Calculated properties

Σ5 (310)[001] symmetric tilt coincidence-site-lattice boundary in CsCl-type RuAl with W occupying the Ru site, substituting on the most compressed Ru site, one solute atom per 0.84 nm² / r2SCAN meta-GGA (remark: not checked against measurements) / segregation energy from a substitutional site in bulk RuAl (negative if bound): 0.78 eV